compound, symmetry, theory, "proportion of κ_lat due to intermode phonon tunnelling at 300 K (Boltzmann transport, r²SCAN+U) [%]", mean phonon Γ/ω at 300 K (r2SCAN+U BTE) [%]
TiMnSm2O6, #14, Boltzmann equation in r2SCAN+U, 12.00, 3.20